| compound | space group | system | method | remark | result |
|---|---|---|---|---|---|
| orthorhombic Ni4Cu3Al | Pmm2, orthorhombic | neutral Ni_Al center, 32-atom supercell | HSEsol | - | density of electronic states g(E) within roughly 0.4 eV on either side of the Fermi level 0.498 states/eV per atom |
| monoclinic In4Se3S2 | C2/m, monoclinic | Sb_Se center (5-fold site), x_Sb = 11.1% | r²SCAN+SOC | - | density of electronic states g(E) within roughly 0.4 eV on either side of the Fermi level 0.223 states/eV per atom |
| orthorhombic TaW3Se8 | Imm2, orthorhombic | neutral Ta_W center (site 2 of 2), 24-atom supercell | LDA | - | density of electronic states g(E) within roughly 0.4 eV on either side of the Fermi level 0.336 states/eV per atom |
| Ti2VIr2CoAl2 | P-4m2 | - | PBEsol | - | density of electronic states g(E) within roughly 0.4 eV on either side of the Fermi level 0.523 states/eV per atom; spin polarization near the Fermi level -21.04 %; largest on-site spin moment 1.845 μ_B |
| Nb3Ru4In | R-3m | Co substituting for Ru (next to 1 In, 7 Nb and 6 Ru), 1 in 16 | HSE12s | - | density of electronic states g(E) within roughly 0.4 eV on either side of the Fermi level 0.372 states/eV per atom |
| rock-salt HfN | - | Ni_Hf center, substitution level 1/16 | r2SCAN | - | density of electronic states g(E) within roughly 0.4 eV on either side of the Fermi level 0.278 states/eV per atom |
| Pd5Te | Cmmm | neutral O interstitial, 36-atom cell | r2SCAN | - | density of electronic states g(E) within roughly 0.4 eV on either side of the Fermi level 0.687 states/eV per atom |
| TiRhCuAl | F-43m | Si substituting for Al, 1 in 8 | HSE06 | - | density of electronic states g(E) within roughly 0.4 eV on either side of the Fermi level 0.530 states/eV per atom |
| monoclinic Au6Ag2Zn3 | C2/m, monoclinic | Hg_Ag center, substitution level 1/6 | r²SCAN-L | - | density of electronic states g(E) within roughly 0.4 eV on either side of the Fermi level 0.251 states/eV per atom |
| orthorhombic BaCuPd2O4 | Ama2, orthorhombic | - | r2SCAN | - | density of electronic states g(E) within roughly 0.4 eV on either side of the Fermi level 0.395 states/eV per atom; formation energy referenced to the Pm-3n phases of BaCu3O4 and BaPd3O4 -15.68 meV per atom |
| tetragonal MnCuIn2 | P4/mmm, tetragonal | - | HISS | doubtful: it relaxed to a cell whose proportions differ from the given one's by over 8% | density of electronic states g(E) within roughly 0.4 eV on either side of the Fermi level 0.325 states/eV per atom; spin polarization near the Fermi level -20.22 %; Hill shear modulus 14.44 GPa; polycrystalline Young's modulus (Hill) 40.21 GPa; second-order elastic constant C11 109.6 GPa; second-order elastic constant C12 48.87 GPa |
| orthorhombic ordered SrPbSi0.5Ge0.5 | Pmn21, orthorhombic | - | r2SCAN | - | density of electronic states g(E) within roughly 0.4 eV on either side of the Fermi level 0.499 states/eV per atom; formation energy referenced to the Pnma phases of SrPbSi and SrPbGe 0.208 meV per atom |
| cubic Ta3W5 | Im-3m, cubic | Zr_Ta center, substitution level 1/12 | PBEsol | - | density of electronic states g(E) within roughly 0.4 eV on either side of the Fermi level 0.596 states/eV per atom |
| hexagonal ordered ScSe0.5S0.5 | P63/mmc, hexagonal | neutral Vac_S center, 32-atom supercell | PBEsol | doubtful: the average over energy may be far from the value at the Fermi level itself, and can even change the other way | density of electronic states g(E) within roughly 0.4 eV on either side of the Fermi level 0.467 states/eV per atom |
| cubic Ti6PtIn | Pm-3, cubic | neutral C_i center, 32-atom supercell | BEEF-vdW | - | density of electronic states g(E) within roughly 0.4 eV on either side of the Fermi level 1.168 states/eV per atom |
| rhombohedral Ni5Sn | R32, rhombohedral | neutral Sn_Ni center (next to 10 Ni and 2 Sn), 24-atom supercell | r2SCAN | - | density of electronic states g(E) within roughly 0.4 eV on either side of the Fermi level 1.045 states/eV per atom; spin polarization near the Fermi level -29.85 %; largest on-site spin moment 0.436 μ_B |